Calculated properties

| formula | symmetry | case | theory | remark | reciprocal of the direction-averaged inverse hole effective mass [m_0] |
|---|---|---|---|---|---|
| RbBaP | F-43m | - | PBEsol | doubtful | 1.127 |
| LaBiH2I4 | C2/m | - | rVV10 | - | 1.213 |
| Cd3AsCl2Br | Pm | - | v2-sregTM | - | 0.282 |
| Ag3TlZrS4 | P-43m | +1% biaxial strain in the (001) plane | LAK | - | 0.871 |